{"compound": "(111)-oriented rocksalt-TaN/fcc-Rh heterointerface with N termination on the TaN side", "system": "listed from the bottom up, matched at 3:4 surface cells, strained by up to 0.1%, each crystal's close-packed rows turned from the last one's by 30°", "method": "LAK + Landauer transport", "remark": "the same calculation in r2SCAN missed its lab check on sharp joins of pure metals; an idealized interface; a lower structure may exist", "specific resistance [fΩ m²]": 2.37, "mean electron reflection probability (incident from the lower TaN) [%]": 79.4, "mean electron reflection probability (incident from the upper Rh) [%]": 84.4, "Landauer conductance per area [×10¹⁵ S/m²]": 0.3456}
{"compound": "zinc-blende InP", "space_group": "F-43m", "system": "vacancy of In, charge -2, spin 1/2, about C3v symmetry, nucleus: In with 4 P at 2.53 to 2.60 Å, 6.37 Å from the atom with the most spin, mean of 3 alike", "method": "DD-PBE0 on HSE06 geometries", "net spin on the atom (in its Voronoi cell) [electrons]": 0.006}
{"compound": "intermetallic Ni5Al3", "space_group": "Cmmm", "system": "Ni_Al center, site of multiplicity 4 and symmetry m2m, with the a axis shorter than b", "method": "r2SCAN + dilute-defect thermodynamics with r2SCAN vibrations", "remark": "not checked against measurements", "log10 of the equilibrium concentration per lattice site at 400 °C (stoichiometric crystal)": -7.9, "log10 of the equilibrium concentration per lattice site at 400 °C (0.2 at.% excess Al)": -9.2, "log10 of the equilibrium concentration per lattice site at 400 °C (0.2 at.% excess Ni)": -6.7}
{"compound": "the reaction PF2O* → PF2* + O* on Rh(211)", "method": "optB88-vdW//rev-vdW-DF2", "remark": "the same calculation in rev-vdW-DF2 missed its lab check", "activation barrier from the adsorbed reactant [eV]": 0.95}
{"compound": "polar o-HfO2 with 18.8% of the cations replaced by Sb and 4.69% of the O sites left vacant as compensation", "system": "stress-free, one quasi-random Hf26Sb6O61 cell, lowest unconstrained path found for polarization reversal in 32 formula units", "method": "LDA", "remark": "not checked against measurements", "switching barrier [meV per formula unit]": 41.7}
{"compound": "I_Al defect 2.2 Å beneath the Al/Rh-terminated (110) surface of RhAl", "method": "rev-vdW-DF2", "remark": "this method missed its lab check on pure metals", "substitution energy (I taken from gaseous HI minus ½ H2, Al returned to solid Al) [eV]": 5.06, "segregation energy (from the like site 4.3 Å deep, negative if this site is favored) [eV]": -0.94}
{"compound": "the reaction SiI3CH3* → SiI2CH3* + I* on Si-terminated C49-TiSi2(021) (axes a < c < b)", "method": "r2SCAN+rVV10//rev-vdW-DF2", "remark": "the same calculation in rev-vdW-DF2 missed its lab check", "activation barrier from the adsorbed reactant [eV]": 0.10, "energy of the transition state relative to the gas-phase reactant [eV]": -0.42}
{"compound": "Co(tmeda)Cl2* + AlI2* → Co(tmeda)Cl* + AlClI2* on the Al/Co-terminated CoAl(110) surface", "system": "tmeda: tetramethylethylenediamine", "method": "rev-vdW-DF2", "remark": "the barrier may be far too high, as the path may not begin at the reactant's lowest pose; further bonds break past the saddle", "Co-Cl distance in the transition state (breaking bond) [Å]": 2.25, "Cl-Al distance in the transition state (forming bond) [Å]": 2.49, "magnitude of the transition state's imaginary frequency (rigid slab) [cm-1]": 66, "net Bader charge on the adsorbate in the transition state [e]": 0.14, "zero-point correction to the forward barrier [eV]": 0.03}
{"compound": "Br_Si in NiSi(010) (Ni/Si-terminated, site depth 3.3 Å)", "system": "axes b < a < c", "method": "rev-vdW-DF2", "height of Br above the clean surface's top atoms [Å]": -3.22, "displacement of Br from the lattice site [Å]": 0.16, "distance from Br to the nearest Ni [Å]": 2.34, "Bader charge of Br [e]": -0.30, "largest displacement of a host atom [Å]": 0.29}
{"compound": "aqueous cleavage of the Zn-O bond of Zn(OH)(H2O)2-OZn(OH)(H2O)2 (a cluster model of an oxide of In, Ga, Zn or Sn, such as IGZO or ITO) by oxalic acid", "system": "3 further explicit waters, etchant at 1 mol/L, a path on which the metal first binds the new group", "method": "ωB97M-V/C-PCM//B3LYP-D4", "remark": "this method missed its lab check; the metal has fewer neighbors than in many solids, so may react far more easily than its film; the metal may hold too few waters; ωB97M-V's barriers on metals are below measured ones; forms with a further bridge, which can be much lower, were left out", "Gibbs energy barrier at 25 °C (largest rise from the reactants or any minimum reached first) [kJ/mol]": 25.2, "log10 of the Eyring rate per bond in s⁻¹ (25 °C, 1 mol/L of etchant)": 8.4}
{"compound": "(2×1) Si(100) with H on every dimer atom, one each, after 1.7 nm⁻² of the H is displaced by Cl", "system": "removal of one surface atom as SiCl(g), 1.18 nm² cell", "method": "HSE06//r2SCAN+rVV10", "remark": "not checked against measurements; an upper bound", "removal energy (at the easiest site found, with any ligands taken from the surface) [eV]": 6.11}
{"compound": "zinc-blende GaP", "space_group": "F-43m", "system": "O on P's site, charge -1, no free-carrier scattering, 1e20 defects/cm³", "method": "r2SCAN + T-matrix and Boltzmann transport", "remark": "this method missed its lab check on dopants that give free carriers; the defect's scattering is probably a little low", "mean phonon-defect scattering rate (0.5 THz) [ns⁻¹]": 0.036, "mean phonon-defect scattering rate (1 THz) [ns⁻¹]": 0.65, "mean phonon-defect scattering rate (1.5 THz) [ns⁻¹]": 4.7, "mean phonon-defect scattering rate (2 THz) [ns⁻¹]": 31, "mean phonon-defect scattering rate (3 THz) [ns⁻¹]": 86}
{"compound": "one H2 molecule on free-standing monolayer h-BN with a single B vacancy", "method": "RPBE-D3(0) on r2SCAN+rVV10 geometries", "remark": "r2SCAN+rVV10 missed its lab check on the few such cases measured; the molecule can also react with the sheet", "adsorption energy (in its physisorption well, negative if bound) [eV]": -0.086}
{"compound": "SiCl4 on the clean TiO2-terminated tetragonal SrTiO3(001) surface", "system": "coverage 0.83 per nm², intact", "method": "rev-vdW-DF2//r2SCAN+rVV10", "remark": "not checked against measurements; the real surface's reconstruction is left out; at best metastable, as a reacted form is lower in r2SCAN+rVV10", "adsorption energy (negative if bound) [eV]": -1.85}
{"compound": "Al(CH3)ClF(ads) → AlClF(ads) + CH3(ads) on Al3Ti(110) with Al termination", "method": "harmonic transition-state theory on RPBE//rev-vdW-DF2", "log10 of the forward rate constant in s⁻¹ (200 °C)": 8.0, "log10 of the forward rate constant in s⁻¹ (300 °C)": 8.7, "log10 of the forward rate constant in s⁻¹ (400 °C)": 9.2, "log10 of the backward rate constant in s⁻¹ (300 °C, per site at unit coverages)": 11.0, "log10 of the reaction probability per collision from the gas (300 °C)": -0.2}
{"compound": "decomposition of surface-bound CCHCH2CCCH2CH2CHO to surface-bound CCHCH2CCCH2CH2CO and hydrogen adatom on Ir(211)", "method": "harmonic transition-state theory on rev-vdW-DF2", "remark": "this method missed its lab check on barriers", "log10 of the forward rate constant in s⁻¹ (200 °C)": 9.7, "log10 of the forward rate constant in s⁻¹ (300 °C)": 10.3, "log10 of the forward rate constant in s⁻¹ (400 °C)": 10.8, "log10 of the backward rate constant in s⁻¹ (300 °C, per site at unit coverages)": 4.1}
{"compound": "amorphous In-Ga-Zn oxide (In:Ga:Zn = 3:1:1)", "system": "O atom (bonded to 3 In; to 3 In and 1 Zn without the defect; 2.49 Å from the defect) at an O vacancy (charge +2; the missing O was bonded to 2 In and 1 Ga; nearest metals Ga at 1.9 Å, In at 2.2 Å, In at 2.2 Å, In at 3.4 Å and In at 3.8 Å)", "method": "LAK on r2SCAN geometries", "remark": "such values missed their lab check; a learned potential made the glass; includes a lasting rearrangement of the glass", "quadrupole coupling C_Q of ¹⁷O [MHz]": -2.81}
{"compound": "aqueous Si-O scission with OH⁻ as the etching species (Si(OH)3-OSi(OH)3 cluster for SiO2)", "system": "no further explicit waters, etchant at 1 mol/L, associative path", "method": "B3LYP-D4/C-PCM", "remark": "this method missed its lab check; with so few waters the separated reactants lie too high, so the etchant seems too reactive", "Gibbs energy rise at 25 °C (between the two points that set ωB97M-V's barrier) [kJ/mol]": 52.3}
{"compound": "decomposition of surface-bound CH3N(CH3)CH2C(CH3)(O)O to surface-bound CH3N(CH3)CHC(CH3)(O)O and hydrogen adatom on Cu(111)", "method": "harmonic transition-state theory on optB88-vdW//rev-vdW-DF2", "remark": "the same calculation in rev-vdW-DF2 missed its lab check on barriers", "log10 of the forward rate constant in s⁻¹ (200 °C)": 5.2, "log10 of the forward rate constant in s⁻¹ (300 °C)": 6.8, "log10 of the forward rate constant in s⁻¹ (400 °C)": 7.9, "log10 of the backward rate constant in s⁻¹ (300 °C, per site at unit coverages)": 11.1}
{"compound": "amorphous InGaZnO4 with a low mass density of 5.24 g cm⁻³", "system": "O atom (bonded to 1 In and 2 Ga; 3.58 Å from the defect) at an O vacancy (charge 0; the missing O was bonded to 2 In and 1 Zn; nearest metals In at 1.6 Å, In at 1.7 Å, Zn at 2.2 Å, Ga at 3.2 Å and Zn at 3.3 Å)", "method": "HSE06 on r2SCAN geometries", "remark": "such values missed their lab check; a learned potential made the glass", "quadrupole coupling C_Q of ¹⁷O [MHz]": 4.04}
{"compound": "one Al atom on free-standing graphene with a six-atom hole (one ring) whose 6 rim atoms are replaced by N", "method": "RPBE on r2SCAN+rVV10 geometries", "remark": "the same calculation in r2SCAN+rVV10 missed its lab check", "binding energy (at its deepest site, against the free atom, positive if bound) [eV]": 3.58, "energy relative to an adatom on the pristine sheet (at its deepest site) [eV]": -2.93}
{"compound": "gaseous As(OMe)3", "system": "name: trimethoxyarsine", "method": "CCSD(T)//ωB97X-D3(BJ)", "remark": "not checked against measurements; the ion is at best metastable", "adiabatic electron affinity [eV]": -0.37, "anion vertical detachment energy [eV]": 1.81}
{"compound": "porous carbon-doped oxide (SiCOH) with a methyl-to-silicon ratio of 2:3 (Si27C18O45H54 supercell)", "system": "reaction Si-O + HCl → Si-Cl + H-O of one molecule with one Si-O bond, at one 1.63 Å bond picked for a low transition state, with the attacked Si bonded to 3 O and 1 C, and the leaving O to 2 Si at an angle of 144° to the bond, in the product", "method": "r2SCAN+rVV10", "remark": "the glass is a bond-switching model", "distance from the attacked Si to the leaving O [Å]": 3.70, "distance from the attacked Si to the molecule's Cl [Å]": 2.07, "distance from the molecule's Cl to the transferred H [Å]": 2.41, "distance from the leaving O to the transferred H [Å]": 0.97}
{"compound": "gas-phase reaction AlHEt2 → AlEt2 + H", "method": "ωB97M-V//PBE0-D3(BJ) in PySCF", "remark": "not checked against measurements", "bond dissociation enthalpy at 298 K [kJ/mol]": 360.9}